First-principles data

Within r²SCAN ΔSCF on r²SCAN+rVV10 geometries, a Cl atom (bonded to Ta, and to Zn of the surface) of intact adsorbed TaCl5 on bare a-InGaZnO4 surface (adsorbed at an areal density of 0.86/nm²) (remark: not checked against measurements; one small patch, and a learned potential made the glass; partly dissociated, with a bond stretched by over 18%; a bond of the surface opens) is found to have a Cl 2p3/2 CLS relative to gas-phase TaCl5 (Cl bonded to Ta, averaged over 5 atoms) of -0.94 eV, an initial-state contribution to the Cl 2p3/2 core-level shift relative to Cl bonded to Ta in gaseous TaCl5, a mean over 5 such atoms of 0.08 eV and a final-state (screening) contribution to the Cl 2p3/2 binding-energy shift relative to Cl bonded to Ta in gaseous TaCl5, averaged over 5 such atoms of -1.02 eV.
The band of the symmetric In-O stretch of OH bonded to three In (mixed with the In-O stretch of OH bonded to Hf and In; one mode per cell) at the reacting site after the step O-H* + HfCl4 → O-HfCl3* + HCl on hydroxylated bixbyite In2O3(111) surface with 3.4 bridging OH/nm² (lateral cell size 1.8 nm²) was studied in r²SCAN+rVV10 (remark: the product may have lower forms; less sure, as it couples to atoms that were held), where its contrib. of named motion to band equals 61 %.
An ordered monolayer of C6H6O (R-OH → RO* + ½ H2, R = phenyl) on clean (100) facet of TiN (4.48 × 10¹⁴ molecules/cm², 2 per cell) was studied in rev-vdW-DF2 (remark: this kind of calculation missed its lab check), where its monolayer height, measured from the uncoated surface's highest atom to the molecules' highest atom with H omitted equals 5.6 angstrom.
the reaction Ti(N(CH3)2)3(Cp)* → Ti(CH3NCH2)(N(CH3)2)2(Cp)* + H* on Si-terminated C54-TiSi2(111) precovered with 3.3 N(CH3)2 per nm² (simulation cell of 1.82 nm² in the surface plane) was studied in harmonic transition-state theory on RPBE//rev-vdW-DF2 (remark: the surface itself rearranges; may be too fast, as any rise to the separated fragments isn't counted; the reactant is unbound in this method, so this means little), where its log10 of the forward rate constant in s⁻¹ at 200 °C equals -4.6, its log10 of the forward rate constant in s⁻¹ at 300 °C equals -1.6 and its log10 of the forward rate constant in s⁻¹ at 400 °C equals 0.5.
The reaction Si-O + HBr → Si-Br + H-O of one molecule with one Si-O bond in amorphous SiO2 with one OH group to six Si (modelled as Si36O75H6) (at one 1.64 Å bond picked for a low transition state, with the attacked Si bonded to 4 O, and the leaving O to 2 Si at an angle of 125° to the bond) was studied in r²SCAN+rVV10 (remark: this method missed its lab check on reaction energies; the glass is a bond-switching model), where its reaction energy ΔE referenced to the isolated molecule and the bare glass, negative if favorable equals 0.28 eV.
The band of the Si-O stretch of OH bonded to Si and Zn (one mode per cell) at the reacting site after the step Zn-O-H* + Hf(NMe2)4 → Zn-O-Hf(NMe2)3* + HNMe2 (earlier: ZnMe2 binds at O-H and loses Me as CH4, then H2O replaces the grafted group's Me with OH, releasing CH4) on α-cristobalite SiO2(101) with 4.9 single silanols per nm² (1.6 nm² cell) was studied in GGA-PBEsol (remark: the product may have lower forms), where its average bond length for the stretching mode equals 1.676 angstrom.
The reaction Si-O + H2O → Si-OH + H-O of one molecule with one Si-O bond in amorphous TiSi2O6 network (a single Si–O bond of 1.66 Å picked for a low-lying TS, where the attacked Si has 4 O neighbours and the leaving O has 1 Si and 1 Ti, inclined at 142° to the bond, in the reacted structure) was studied in r²SCAN+rVV10 (remark: a learned potential made the glass; other bonds change too), where its r(Si_attacked–O_leaving) equals 3.16 angstrom, its distance from the molecule-derived O to the attacked Si site equals 1.65 angstrom, its O–H distance (O from the molecule, H the transferred atom) equals 1.53 angstrom and its r(leaving O···transferred H) equals 1.01 angstrom.
Within r²SCAN on HSE06 geometries, the Mg–F complex (Mg_Ga–F_N) in wurtzite GaN in P6_3mc (charge 0, spin 1/2, about C1 symmetry, nucleus: Ga with 4 N at 1.94 to 1.95 Å, 3.14 Å from the atom with the most spin) (remark: this charge is never the stable one; the isotropic part lacks core polarization; in a test radical the isotropic part was over 25% off the all-electron value) is found to have an isotropic hyperfine parameter a(⁶⁹Ga) of 81.8 MHz and a b(⁶⁹Ga) (axial hf term, A∥ = a + 2b) of 3.50 MHz.